With DFT (LDA), we obtain for Ni2GeSi (space group P21) a D(E) averaged from about 0.2 eV below to about 0.2 eV above E_F of 0.355 states/eV per atom.

With DFT (LDA), we obtain for a (010)-oriented MoAl2 surface (space group Cmmm) (18.2 Å thick) a D(E) averaged from about 0.2 eV below to about 0.2 eV above E_F of 0.841 states/eV per atom.

Calculations on a (110)-oriented C1b MnPtSb surface (6.6 Å thick) with DFT-PBEsol (remark: doubtful) yield a D(E) averaged from about 0.2 eV below to about 0.2 eV above E_F of 0.344 states/eV per atom and a spin polarisation near the Fermi level of 36.36 %.

Calculations on a (11-20)-oriented LaY surface (space group R3m) (5.5 Å thick) with DFT-r2SCAN yield a D(E) averaged from about 0.2 eV below to about 0.2 eV above E_F of 1.853 states/eV per atom.